DFT results

formula  system  theory  remark  result
reduced-density amorphous InGaZnO4 (ρ = 5.24 g cm⁻³)  O atom (bonded to 2 Ga and 1 Zn; 3.39 Å from the defect) at interstitial H (charge +1; as a hydroxyl; nearest metals Ga at 2.4 Å, Ga at 2.5 Å, Zn at 2.9 Å, Zn at 3.1 Å and Ga at 3.2 Å)  r2SCAN  such values missed their lab check; a learned potential made the glass  quadrupole coupling C_Q of ¹⁷O 4.36 MHz; field-gradient asymmetry η 0.45
a-In–Ga–Zn–O with cation ratio In:Ga:Zn = 5:1:3  O atom (bonded to 2 In, 1 Ga and 1 Zn at 1.90 to 2.23 Å), pristine, quenched model 4  HSE06 on r2SCAN geometries  such values missed their lab check; a learned potential made the glass  quadrupole coupling C_Q of ¹⁷O 2.26 MHz